Calculated properties

[r2SCAN+rVV10] C5H4CoNO3P (space group P21/c): ∂E_g/∂p = -29.3 meV/GPa, computed V(dE_g/dV) = 0.69 eV, computed derivative of the smallest direct gap with respect to ln V = 0.11 eV, logarithmic volume derivative of the magnetic moment = 0.05, bulk modulus = 23.5 GPa
[r2SCAN+rVV10] Nd(NH2SO3)3·2H2O (space group P-1) (remark: 4f levels left out): ∂E_g/∂p = 106 meV/GPa, computed V(dE_g/dV) = -2.85 eV, computed derivative of the smallest direct gap with respect to ln V = -2.59 eV, bulk modulus = 26.8 GPa
[r2SCAN] AgCu2F6 (space group P21/c): ∂E_g/∂p = -36.3 meV/GPa, computed V(dE_g/dV) = 2.40 eV, computed derivative of the smallest direct gap with respect to ln V = 2.68 eV, logarithmic volume derivative of the magnetic moment = -0.03, bulk modulus = 66.1 GPa
[r2SCAN] MgH2Se2O8 (space group P21/c): ∂E_g/∂p = 46.2 meV/GPa, computed V(dE_g/dV) = -1.37 eV, computed derivative of the smallest direct gap with respect to ln V = -1.37 eV, bulk modulus = 29.6 GPa
[r2SCAN] PbGaF5 (space group I4/m): ∂E_g/∂p = 10.5 meV/GPa, computed V(dE_g/dV) = -0.63 eV, computed derivative of the smallest direct gap with respect to ln V = -0.84 eV, bulk modulus = 59.5 GPa
[r2SCAN+U] BaVAs2O8 (space group P21/c): ∂E_g/∂p = 8.3 meV/GPa, computed V(dE_g/dV) = -0.38 eV, computed derivative of the smallest direct gap with respect to ln V = -0.39 eV, logarithmic volume derivative of the magnetic moment = 0.03, bulk modulus = 46.0 GPa
[r2SCAN] Ti3Ir3Al2 (space group R3m): ∂E_g/∂p = -5.2 meV/GPa, computed V(dE_g/dV) = 1.08 eV, computed derivative of the smallest direct gap with respect to ln V = 0.20 eV, logarithmic volume derivative of the magnetic moment = 0.46, bulk modulus = 207 GPa
[r2SCAN] elpasolite Rb2NaHoF6 (remark: 4f levels left out): ∂E_g/∂p = 123 meV/GPa, computed V(dE_g/dV) = -5.12 eV, computed derivative of the smallest direct gap with respect to ln V = -5.12 eV, bulk modulus = 41.7 GPa
[r2SCAN+rVV10] BaIn2Te4 (space group I422): ∂E_g/∂p = -70.0 meV/GPa, computed V(dE_g/dV) = 1.72 eV, computed derivative of the smallest direct gap with respect to ln V = 0.26 eV, bulk modulus = 24.6 GPa
[r2SCAN+rVV10] Sr3Sb4 (space group Fdd2): ∂E_g/∂p = -56.4 meV/GPa, computed V(dE_g/dV) = 1.93 eV, computed derivative of the smallest direct gap with respect to ln V = 2.25 eV, bulk modulus = 34.3 GPa
[r2SCAN+rVV10] La2Zr2O5Te2 (space group I4/mmm): ∂E_g/∂p = -48.6 meV/GPa, computed V(dE_g/dV) = 2.39 eV, computed derivative of the smallest direct gap with respect to ln V = 2.39 eV, bulk modulus = 49.2 GPa
[r2SCAN] half-Heusler HfRhBi: ∂E_g/∂p = 56.8 meV/GPa, computed V(dE_g/dV) = -7.88 eV, computed derivative of the smallest direct gap with respect to ln V = -7.88 eV, bulk modulus = 139 GPa
[r2SCAN+rVV10] (O2)ZrF5 (space group Cmmm): ∂E_g/∂p = 108 meV/GPa, computed V(dE_g/dV) = -4.63 eV, computed derivative of the smallest direct gap with respect to ln V = -4.51 eV, logarithmic volume derivative of the magnetic moment = 2.06, bulk modulus = 42.7 GPa
[r2SCAN] RbZnP3O9 (space group R32): ∂E_g/∂p = -7.1 meV/GPa, computed V(dE_g/dV) = 0.35 eV, bulk modulus = 48.8 GPa
[r2SCAN+U] NaMnF4 (space group P21/c): ∂E_g/∂p = -43.7 meV/GPa, computed V(dE_g/dV) = 2.37 eV, computed derivative of the smallest direct gap with respect to ln V = 2.21 eV, logarithmic volume derivative of the magnetic moment = 0.05, bulk modulus = 54.2 GPa
[r2SCAN+rVV10] C4H6B12Cs2I12N2 (space group C2/m): ∂E_g/∂p = -3.1 meV/GPa, computed V(dE_g/dV) = 0.04 eV, computed derivative of the smallest direct gap with respect to ln V = 0.87 eV, bulk modulus = 14.1 GPa
[r2SCAN+U] Sr2CrWO6 (space group P21/c): ∂E_g/∂p = -17.6 meV/GPa, computed V(dE_g/dV) = 3.17 eV, logarithmic volume derivative of the magnetic moment = 0.37, bulk modulus = 180 GPa
[r2SCAN] CuRhSnS4 (space group Imma): ∂E_g/∂p = 4.5 meV/GPa, computed V(dE_g/dV) = -0.44 eV, computed derivative of the smallest direct gap with respect to ln V = -1.39 eV, bulk modulus = 95.9 GPa
[r2SCAN] Ca2ZnHfS5 (space group Cmc21): ∂E_g/∂p = -99.3 meV/GPa, computed V(dE_g/dV) = 4.28 eV, computed derivative of the smallest direct gap with respect to ln V = 4.13 eV, bulk modulus = 43.1 GPa
[r2SCAN+rVV10] (C2H10N2)Br2 (space group C2/m): ∂E_g/∂p = 92.1 meV/GPa, computed V(dE_g/dV) = -1.72 eV, computed derivative of the smallest direct gap with respect to ln V = -1.01 eV, bulk modulus = 18.6 GPa
[r2SCAN] Cu2HfTe2Se (space group C2/m): ∂E_g/∂p = -77.2 meV/GPa, computed V(dE_g/dV) = 3.22 eV, computed derivative of the smallest direct gap with respect to ln V = 2.14 eV, bulk modulus = 41.7 GPa
[r2SCAN+U] ZnMnCr2O6 (space group R3): ∂E_g/∂p = 8.5 meV/GPa, computed V(dE_g/dV) = -1.86 eV, computed derivative of the smallest direct gap with respect to ln V = -1.98 eV, logarithmic volume derivative of the magnetic moment = 0.31, bulk modulus = 219 GPa
[r2SCAN] BaCuScSe3 (space group Cmcm): ∂E_g/∂p = -17.7 meV/GPa, computed V(dE_g/dV) = 0.97 eV, computed derivative of the smallest direct gap with respect to ln V = 0.04 eV, bulk modulus = 54.8 GPa
[r2SCAN] CeMnAsO (space group P4/nmm): ∂E_g/∂p = -43.8 meV/GPa, computed V(dE_g/dV) = 2.84 eV, computed derivative of the smallest direct gap with respect to ln V = 4.08 eV, logarithmic volume derivative of the magnetic moment = 0.45, bulk modulus = 64.9 GPa
[r2SCAN+U] KCe(SO4)2·H2O (space group P21/c): ∂E_g/∂p = -3.6 meV/GPa, computed V(dE_g/dV) = 0.11 eV, computed derivative of the smallest direct gap with respect to ln V = 0.19 eV, logarithmic volume derivative of the magnetic moment = 0.02, bulk modulus = 30.3 GPa
[r2SCAN+rVV10] AgCu2TaSe4 (space group P-42m): ∂E_g/∂p = -30.0 meV/GPa, computed V(dE_g/dV) = 1.02 eV, computed derivative of the smallest direct gap with respect to ln V = 1.17 eV, bulk modulus = 34.1 GPa
[r2SCAN] NdTm3S6 (space group P21/m) (remark: 4f levels left out): ∂E_g/∂p = -36.5 meV/GPa, computed V(dE_g/dV) = 2.93 eV, computed derivative of the smallest direct gap with respect to ln V = 2.93 eV, bulk modulus = 80.3 GPa
[r2SCAN+rVV10] Ba3Sr3Bi2N2 (space group P63/mmc): ∂E_g/∂p = -43.5 meV/GPa, computed V(dE_g/dV) = 1.70 eV, computed derivative of the smallest direct gap with respect to ln V = 1.70 eV, bulk modulus = 39.2 GPa
[r2SCAN] KCu(CO3)F (space group Pmc21): ∂E_g/∂p = -18.1 meV/GPa, computed V(dE_g/dV) = 1.05 eV, computed derivative of the smallest direct gap with respect to ln V = 0.74 eV, logarithmic volume derivative of the magnetic moment = -0.11, bulk modulus = 58.1 GPa
[r2SCAN+rVV10] C5H11Cl2O3V (space group P-1): ∂E_g/∂p = -4.7 meV/GPa, computed V(dE_g/dV) = 0.06 eV, computed derivative of the smallest direct gap with respect to ln V = 0.09 eV, bulk modulus = 13.6 GPa
[r2SCAN+rVV10] Cs2DyCl5 (space group Pnma) (remark: 4f levels left out): ∂E_g/∂p = -58.0 meV/GPa, computed V(dE_g/dV) = 1.08 eV, computed derivative of the smallest direct gap with respect to ln V = 1.08 eV, bulk modulus = 18.6 GPa
[r2SCAN] BaLa2F8 (space group C2/m): ∂E_g/∂p = 34.1 meV/GPa, computed V(dE_g/dV) = -2.36 eV, computed derivative of the smallest direct gap with respect to ln V = -2.20 eV, bulk modulus = 69.4 GPa